Computed values

monoclinic HfZrTi2Si8 [C2] by PBE -> D(E) averaged from about 0.4 eV below to about 0.4 eV above EF 0.273 states/eV per atom
tetragonal Nb2CN [P4/mmm], (110)-oriented surface, 4.4 Å film by PBE -> D(E) averaged from about 0.2 eV below to about 0.2 eV above EF 0.604 states/eV per atom